Calculations on the (110) tetragonal Cu2NiIr surface in P4mm (3.7 Å thick film) with DFT (LDA) (remark: doubtful) yield a vacuum work function of 5.04 eV.